Cd$_{6}$Zn (No. 148) by PBEsol => density 8.608 g/cm³, mean distance to the nearest neighbour 2.882 Å, lattice constant a 7.691 Å, lattice constant c 8.360 Å, mean distance from the Zn site to its 12 nearest neighbours 3.045 Å
MnTcF$_{6}$ (No. 225), AFM, alternating (001) planes by PBEsol => density 3.463 g/cm³, mean distance to the nearest neighbour 1.953 Å